Calculated properties

[DFT-LDA] monoclinic ordered Mg₀.₂₅Zn₀.₇₅S₀.₇₅Te₀.₂₅ [Pm], V_S (q = 0) defect (site 3 of 3), 32-atom cell, from the pure elements (remark: doubtful: it includes the strain energy of another functional's geometry): E_form = 4.1 eV
[hybrid DFT (HSE06)] Hf4AuSnN2 [P-6m2], neutral Sn vacancy, 32-atom cell: D(E) averaged from about 0.4 eV below to about 0.4 eV above E_F = 0.312 states/eV per atom
[DFT (r2SCAN)] (110)-oriented cubic Cu₂LiSi surface [Fm3̄m], 8.0 Å film: surface energy γ = 1.1 J m-2
[DFT (r2SCAN)] tetragonal Sn₆SiO₈ [I4̄m2], Pb_Sn defect, 1 in 12: a = 7.377 Å, c lattice constant = 10.27 Å, average bond length at the dopant site (2 nearest neighbors) = 2.226 Å, ΔV_atom/V_atom = 0.566 %
[DFT (PBEsol)] Zr5SnSb2 [C2/c], In substituting for Sn, 1 in 4: D(E) averaged from about 0.4 eV below to about 0.4 eV above E_F = 0.775 states/eV per atom
[HSE03] Mn2Zr2CGe2 [I4/mmm], (100) surface, 5.7 Å film: net magnetic moment μ = 1.1 μB per atom
[DFT (r2SCAN)] orthorhombic ZnNiIrY₂ [Imm2]: average volume per atom = 19 Å^3/atom
[DFT (r2SCAN)] tetragonal Ga₉Hf₂Mg [P4/mmm], Zr_Hf defect, 1 in 8: a = 4.061 Å, c lattice constant = 12.43 Å, average bond length at the dopant site (12 nearest neighbors) = 2.904 Å, ΔV_atom/V_atom = 0.155 %